DFT results

Mg2Pb3S4Se in Imm2 by HSE06 -> theoretical VBM–CBM gap 1.36 eV